{"formula": "Li3AgH4Se2S2", "sg": "P2", "case": "2/2 superlattice", "xc": "DFT (PBEsol)", "heat of formation [eV/atom]": -0.55}
{"formula": "Mo2IrCo", "sg": "P4/mmm", "xc": "DFT (PBEsol)", "heat of formation [eV/atom]": -0.15}
{"formula": "Ge2AsP", "sg": "Aem2", "case": "4/4 superlattice", "xc": "SOGGA", "atomic volume [Å3/atom]": 18.3}
{"formula": "CrB-type ZrPt", "xc": "DFT (PBEsol)", "average DOS within approximately ±0.4 eV of the Fermi level [states/eV per atom]": 0.529}
{"formula": "LaZrCo2Ge2", "sg": "P-3m1", "xc": "HSE06 hybrid DFT", "computed band gap [eV]": 0.00}
{"formula": "Sr2Au", "sg": "Fm-3m", "xc": "MS-B86bl", "remark": "doubtful: it includes the strain energy of another functional's geometry", "heat of formation [eV/atom]": -0.46}
{"formula": "FeNi2W", "sg": "P4/mmm", "xc": "TPSS", "average DOS within approximately ±0.4 eV of the Fermi level [states/eV per atom]": 0.770}
{"formula": "MgCdZn2Se4", "sg": "Pmm2", "xc": "HSE06 hybrid DFT", "atomic volume [Å3/atom]": 25.3}
{"formula": "Bi2TaNbO8", "sg": "P-1", "case": "2/2 superlattice", "xc": "mTASK", "harmonic mean of the directional hole effective masses [m_0]": 0.843}
{"formula": "Ta2RhAuCo2Cd2", "sg": "P-4m2", "case": "1/1 superlattice", "xc": "MS-B86bl", "remark": "doubtful", "reflectivity at 589 nm [%]": 53.43, "optical constant n at 589 nm": 3.985, "k (589 nm)": 3.063, "optical constant n at 193 nm": 1.555, "k (193 nm)": 2.062}
{"formula": "Hf8VMo", "sg": "P2/m", "case": "1 + 1 superlattice", "xc": "MACE-MPA-0 (machine-learned potential)", "atomic volume [Å3/atom]": 20.6}
{"formula": "Co3Ni3Cu2", "sg": "Pmn2_1", "case": "2/2 superlattice", "xc": "MACE-MPA-0 (machine-learned potential)", "G_VRH [GPa]": 79.16, "Hill-averaged Young's modulus [GPa]": 206.7, "polycrystalline Poisson's ratio ν (Hill average)": 0.306, "longitudinal sound velocity v_l (polycrystalline) [km s⁻¹]": 5.628, "polycrystalline transverse sound velocity [km s⁻¹]": 2.976, "Debye temperature derived from elastic moduli [K]": 443.4}
{"formula": "Co6AlGa", "sg": "P4/mmm", "case": "1 + 1 superlattice", "xc": "r2SCAN meta-GGA", "magnetic moment [μ_B/atom]": 1.20}
{"formula": "TaNbPt2Se6Te2", "sg": "P3m1", "case": "2/2 superlattice", "xc": "rVV10", "heat of formation [eV/atom]": -0.42}
{"formula": "BaSr3In4As2P2", "sg": "Cm", "case": "2/2 superlattice", "xc": "r2SCAN meta-GGA", "ρ [g/cm3]": 4.787, "mean nearest-neighbor separation [Å]": 2.708, "cell parameter a [Å]": 18.74, "unit-cell edge length b [Å]": 8.906, "lattice constant c [Å]": 8.904, "interaxial angle β in the conventional cell [degrees]": 90.01}
{"formula": "AlB2-type NbB2", "sg": "P6/mmm", "xc": "r2SCAN meta-GGA", "ρ [g/cm3]": 6.871, "mean nearest-neighbor separation [Å]": 2.008, "cell parameter a [Å]": 3.101, "lattice constant c [Å]": 3.323, "average distance between Nb and its 12 nearest neighbours [Å]": 2.443, "measured": "density 6.97 g/cm³ (hexagonal), a = 3.086, c = 3.318 Å (AlB2 type)"}
{"formula": "Pt4CuAl3", "sg": "Pmmm", "xc": "MACE-MPA-0 (machine-learned potential)", "atomic volume [Å3/atom]": 14.3}
{"formula": "AgAuIn4", "sg": "P-3m1", "case": "2/2 superlattice", "xc": "SOGGA", "remark": "doubtful: it includes the strain energy of another functional's geometry", "heat of formation [eV/atom]": -0.03}
{"formula": "MgCoNiIn", "sg": "F-43m", "xc": "PET-OMat-S (machine-learned potential)", "heat of formation [eV/atom]": -0.06}
{"formula": "BiInP2", "sg": "R3m", "xc": "DFT (PBEsol)", "heat of formation [eV/atom]": 0.11}
{"formula": "AgCu2I4", "sg": "P-42m", "xc": "WC", "average DOS within approximately ±0.4 eV of the Fermi level [states/eV per atom]": 0.783}
{"formula": "YGaSiGe", "sg": "P4/mmm", "case": "2/2 superlattice", "xc": "r2SCAN meta-GGA", "average DOS within approximately ±0.4 eV of the Fermi level [states/eV per atom]": 0.391}
{"formula": "ZrTiSiGe", "sg": "Pmmm", "case": "1/1 superlattice", "xc": "WC", "atomic volume [Å3/atom]": 16.8}
{"formula": "Cr3Mo3Si2", "sg": "R32", "case": "1/1 superlattice", "xc": "r2SCAN meta-GGA", "ρ [g/cm3]": 7.981, "mean nearest-neighbor separation [Å]": 2.408, "cell parameter a [Å]": 6.653, "lattice constant c [Å]": 8.143, "average distance between Cr and its 14 nearest neighbours [Å]": 2.729, "average distance between Mo and its 14 nearest neighbours [Å]": 2.738}